DFT results

F-terminated Si(100)-(2×1) (one F per dimer atom), Cl atom (bonded to Hf; one of 4 alike) of intact adsorbed HfCl4, coverage 0.85 × 10¹⁴ cm⁻² by r²SCAN on r²SCAN+rVV10 geometries (remark: at best metastable, as a reacted form is lower) -> atoms-in-molecules (AIM) charge on Cl in the ground state -0.56 e, final-state Bader charge of Cl, including the core-hole charge 0.13 e, ΔN_Bader of the adsorbate (core-hole state minus ground state, overestimates charge transfer) 0.09, spread of the Cl 2p3/2 initial-state shifts across like atoms (highest minus lowest) 0.35 eV
hydroxylated monoclinic ZrO2(-111) surface (4.5 bridging OH/nm²), Cl atom (in Cl2HSi; bonded to Si, and to Zr of the surface) of reacted SiHCl3 (split into Cl2HSi (on O and Zr) and Cl (on Zr)), coverage 0.75 × 10¹⁴ cm⁻² by r²SCAN on r²SCAN+rVV10 geometries (remark: other products may be lower) -> atoms-in-molecules (AIM) charge on Cl in the ground state -0.76 e, final-state Bader charge of Cl, including the core-hole charge -0.02 e, ΔN_Bader of the adsorbate (core-hole state minus ground state, overestimates charge transfer) 0.19
cubic ScAl (Pm-3m, No. 221), Cl interstitial migration, highest saddle point for 3D diffusion, Cl coordinated by 1 Al and 2 Sc, host Al displaced from lattice sites by r2SCAN meta-GGA -> Bader charge on Cl -1.25 e, V_Bader(Cl) 20.3 Å³
bare, unpassivated (001) surface of the C54 polymorph of TiSi2, Cl atom (bonded to Si, and to Ti of the surface; Cl-Si 2.45 Å, Cl-surface Ti 2.42 Å; one of 2 alike) of intact adsorbed Si2Cl6, coverage 0.64 × 10¹⁴ cm⁻² by r²SCAN on r²SCAN+rVV10 geometries (remark: the thin slab distorts; the surface is metastable, as it has a lower form; partly dissociated, with a bond stretched by over 18%; at best metastable, as a reacted form is lower; a bond of the surface opens) -> atoms-in-molecules (AIM) charge on Cl in the ground state -0.68 e, final-state Bader charge of Cl, including the core-hole charge -0.07 e, ΔN_Bader of the adsorbate (core-hole state minus ground state, overestimates charge transfer) 0.59, spread of the Cl 2p3/2 initial-state shifts across like atoms (highest minus lowest) 0.10 eV
4H-SiC (P63mc), C on Si's site next to Cl on C's site, 4H polytype, charge +1, on the C site with 4 Si at 1.88 to 1.90 Å and the Si site with 4 C at 1.88 to 1.89 Å, atom: Cl with 3 Si at 2.24 Å and 1 C at 2.65 Å, part of the defect by r2SCAN meta-GGA -> QTAIM atomic charge of Cl in the ground state -0.88 e
clean (100)-oriented TiN surface, Cl atom (bonded to Al, and to Ti of the surface) of intact adsorbed AlMe2Cl, coverage 0.86 × 10¹⁴ cm⁻² by r²SCAN on r²SCAN+rVV10 geometries (remark: the hole is probably overscreened in this small cell) -> final-state Bader charge of Cl, including the core-hole charge -0.09 e, ΔN_Bader of the adsorbate (core-hole state minus ground state, overestimates charge transfer) 0.31
bare Ir(111), Cl atom (in Cl3MoO; bonded to Mo) of reacted MoOCl4 (split into Cl3MoO (on Ir) and Cl (on Ir)), coverage 0.98 per nm² by r²SCAN on r²SCAN+rVV10 geometries (remark: other products may be lower) -> atoms-in-molecules (AIM) charge on Cl in the ground state -0.50 e
amorphous InGaZnO4 with 6.9 OH per nm², Cl atom (in Cl3Hf; bonded to Hf; one of 2 alike) of the adsorbed product of the step O-H* + HfCl4 → O-HfCl3* + HCl, coverage 0.86 per nm² by r²SCAN on r²SCAN+rVV10 geometries (remark: one small patch, and a learned potential made the glass; the surface is metastable, as it has a lower form; the product may have lower forms) -> atoms-in-molecules (AIM) charge on Cl in the ground state -0.66 e, final-state Bader charge of Cl, including the core-hole charge 0.09 e, ΔN_Bader of the adsorbate (core-hole state minus ground state, overestimates charge transfer) 0.17, spread of the Cl 2p3/2 initial-state shifts across like atoms (highest minus lowest) 0.16 eV
bare NiSi(010), in the setting Pnma, whose b is the shortest axis, Cl atom (bonded to Zr, and to 2 Ni of the surface) of intact adsorbed ZrCl4, coverage 0.89 per nm² by r²SCAN on r²SCAN+rVV10 geometries (remark: the thin slab distorts; the surface is metastable, as it has a lower form; a bond of the surface opens) -> atoms-in-molecules (AIM) charge on Cl in the ground state -0.58 e, final-state Bader charge of Cl, including the core-hole charge -0.08 e, ΔN_Bader of the adsorbate (core-hole state minus ground state, overestimates charge transfer) 0.63
clean, distorted cubic TaN(100) surface, Cl atom (bonded to Ta of the surface) of reacted SiHCl3 (split into Cl2HSi (on Ta) and Cl (on Ta)), coverage 0.65 × 10¹⁴ cm⁻² by r²SCAN on r²SCAN+rVV10 geometries (remark: the thin slab distorts; the surface is metastable, as it has a lower form; other products may be lower) -> atoms-in-molecules (AIM) charge on Cl in the ground state -0.67 e, final-state Bader charge of Cl, including the core-hole charge -0.01 e, ΔN_Bader of the adsorbate (core-hole state minus ground state, overestimates charge transfer) 0.42
Si0.5Ge0.5(100)-2×1 with 1 ML of H (one on every dimer atom), Cl atom (in Cl3Hf; bonded to Hf; one of 3 alike) of the adsorbed product of the step Si-H* + HfCl4 → Si-HfCl3* + HCl, coverage 0.82 × 10¹⁴ cm⁻² by r²SCAN on r²SCAN+rVV10 geometries (remark: one random arrangement of the alloy; the product may have lower forms) -> atoms-in-molecules (AIM) charge on Cl in the ground state -0.60 e, final-state Bader charge of Cl, including the core-hole charge 0.09 e, ΔN_Bader of the adsorbate (core-hole state minus ground state, overestimates charge transfer) 0.32, spread of the Cl 2p3/2 initial-state shifts across like atoms (highest minus lowest) 0.05 eV
α-cristobalite SiO2(101) with 4.9 Q³ silanols/nm², Cl atom (in Cl4W; bonded to W; Cl-W 2.25 Å; one of 2 alike) of the adsorbed product of the step O-H* + WCl5 → O-WCl4* + HCl, coverage 0.61 × 10¹⁴ cm⁻² by r²SCAN on r²SCAN+rVV10 geometries (remark: the product may have lower forms) -> atoms-in-molecules (AIM) charge on Cl in the ground state -0.44 e
bare Cu2O(111), Cl atom (bonded to Cu of the surface) of reacted HCl (split into Cl (on Cu) and H (on O)), coverage 0.81 per nm² by r²SCAN on r²SCAN+rVV10 geometries (remark: another termination may be more stable; the surface is metastable, as it has a lower form; includes a rearrangement of the slab; other products may be lower) -> atoms-in-molecules (AIM) charge on Cl in the ground state -0.60 e, final-state Bader charge of Cl, including the core-hole charge 0.05 e, ΔN_Bader of the adsorbate (core-hole state minus ground state, overestimates charge transfer) 0.36
HfO2(-111) (monoclinic, hydroxylated, 2.3 terminal OH nm⁻² + 2.3 bridging OH nm⁻²), Cl atom (bonded to Si, and to Hf of the surface; Cl-Si 2.26 Å, Cl-surface Hf 2.70 Å) of intact adsorbed SiCl4, coverage 0.76 × 10¹⁴ cm⁻² by r²SCAN on r²SCAN+rVV10 geometries (remark: at best metastable, as a reacted form is lower) -> atoms-in-molecules (AIM) charge on Cl in the ground state -0.72 e, final-state Bader charge of Cl, including the core-hole charge 0.00 e, ΔN_Bader of the adsorbate (core-hole state minus ground state, overestimates charge transfer) 0.16
TiN(001)/a-HfO2/TiN(001) stack with 5.2 extra O atoms per nm², added Cl atom (bonded to 1 Ti at 2.43 Å and 1 Hf at 2.64 Å with an angle of 119°; 2.3 Å into the amorphous HfO2 from the electrode's outer plane) at interstitial Cl (2.3 Å into the amorphous HfO2 from the electrode's outer plane) in a stack by r2SCAN meta-GGA (remark: one small model of the interface; the stack has a lower, rebuilt form; includes a wider rearrangement of the stack) -> chlorine net charge from Bader partitioning of the ground-state density -0.69 e, electron accumulation on the atom upon its core ionization, counted over bands within approx. 1 eV of the Fermi level -0.01
clean α-Al2O3(0001), Cl atom (in Cl5Si2; bonded to Si, and to Al of the surface; Cl-Si 2.20 Å, Cl-surface Al 2.51 Å; one of 2 alike) of reacted Si2Cl6 (split into Cl5Si2 (on Al and O) and Cl (on Al)), coverage 0.73 × 10¹⁴ cm⁻² by r²SCAN on r²SCAN+rVV10 geometries (remark: other products may be lower) -> atoms-in-molecules (AIM) charge on Cl in the ground state -0.76 e, final-state Bader charge of Cl, including the core-hole charge -0.05 e, ΔN_Bader of the adsorbate (core-hole state minus ground state, overestimates charge transfer) 0.13, spread of the Cl 2p3/2 initial-state shifts across like atoms (highest minus lowest) 0.20 eV